{"compound": "(101) surface of α-cristobalite SiO2 with 4.9 Q³ silanols/nm²", "system": "band of the Si-O stretch of OH bonded to Hf and Si (one mode per cell) at the reacting site before the step O-Hf(OMe)3* + H2O → O-Hf(OH)(OMe)2* + MeOH (earlier: Hf(OMe)4 monomer binds at O-H and loses OMe as MeOH), 1.6 nm² cell", "method": "DFT-PBEsol", "average length of the bonds undergoing the stretching vibration [Å]": 1.673}
{"compound": "β-Si3N4(0001) (NH2: 6.0 nm⁻², NH: 6.0 nm⁻²)", "system": "band of the N-H stretch of hydrogen-bonded NH bonded to two Si (the lower in wavenumber of 2 such; one mode per cell) at the reacting site before the step N-H* + N-Hf(NH2)3* → (N)2Hf(NH2)2* + NH3 (earlier: HfCl4 binds at N-H and loses Cl as HCl, then NH3 replaces the grafted group's Cl with NH2, releasing HCl (three times)), 1.5 nm² cell", "method": "DFT-PBEsol", "average length of the bonds undergoing the stretching vibration [Å]": 1.055}
{"compound": "hydroxylated (-111)-oriented monoclinic HfO2 surface with 2.3 × 10¹⁴ terminal and 2.3 × 10¹⁴ bridging OH per cm²", "system": "band of the Hf-O stretch of OH bonded to two Hf (mixed with the bend of OH bonded to two Hf; antisymmetric Hf-O stretch of O bonded to four Hf; the lower in wavenumber of 2 such; one mode per cell) at the reacting site before the step O-H* + O-Hf(OH)3* → (O)2Hf(OH)2* + H2O (earlier: HfCl4 binds at O-H and loses Cl as HCl, then H2O replaces the grafted group's Cl with OH, releasing HCl (three times)), 1.3 nm² cell", "method": "r2SCAN+rVV10", "average length of the bonds undergoing the stretching vibration [Å]": 2.174, "longitudinal Cartesian force constant between the bonded atoms [eV/Å²]": 5.4}